Within LDA, AlAs2Ga2P (P3m1) (remark: without LO-TO splitting) is found to have a highest phonon wavenumber at q = 0 (without LO–TO splitting) of 419 1/cm.
tantalum nickel silicide (TaNiSi2) (Pmn2_1) was studied in PET-OMat-S (machine-learned potential) (remark: without LO-TO splitting), where its highest phonon wavenumber at q = 0 (without LO–TO splitting) equals 408 1/cm.
Within PBEsol, hcp Al (remark: without LO-TO splitting) is found to have a highest phonon wavenumber at q = 0 (without LO–TO splitting) of 309 1/cm.
Within PBEsol, the Co-Fe compound Co3Fe (Pm-3m) (remark: without LO-TO splitting) is found to have a highest phonon wavenumber at q = 0 (without LO–TO splitting) of 307 1/cm.